First-principles data

MnWPAs (space group P3m1)
functional: MACE-MPA-0 (machine-learned potential)
remark: not the ground state
single-crystal elastic constant C44: 168.4 GPa
polycrystalline Poisson's ratio ν (Hill average): 0.256
polycrystalline longitudinal elastic wave velocity v_l: 5.494 km/s
S-wave velocity of the polycrystalline material: 3.145 km/s
θ_D from the mean sound velocity: 429.4 K

molybdenum niobium telluride MoNbTe4 (space group P-6m2, no. 187)
functional: rev-vdW-DF2
cell volume per atom: 25.9 Å3/atom

titanium rhenium silicide TiReSi (space group P-62m, no. 189), +3% [0001] uniaxial strain, lateral dimensions fixed
functional: r2SCAN meta-GGA
lowest Γ-point phonon frequency excluding acoustic modes (imaginary reported as negative): 142.6 cm^-1

In2Ga5AlN8 (space group Cm), +3% biaxial strain in the (100) plane
functional: GGA-PBEsol
a-axis lattice constant: 21.65 Å
lattice parameter b: 3.348 Å
lattice parameter c: 5.824 Å
mass per unit volume: 5.854 g/cm³
average nearest-neighbor distance ⟨d_NN⟩: 1.969 Å
smallest first-neighbour distance of nitrogen: 1.906 Å